trigonal Ru2CoNi3Al6 in P3m1, No. 156, v_Co[0], simulation box of 48 atoms; r²SCAN; average nearest-neighbor outward relaxation at the defect site: 0.007 Å; largest host-atom relaxation distance: 0.064 Å
trigonal MgCdSSe in P3m1, No. 156, v_Cd[0] (site 1 of 3), simulation box of 48 atoms; r²SCAN; average nearest-neighbor outward relaxation at the defect site: -0.171 Å; largest host-atom relaxation distance: 0.177 Å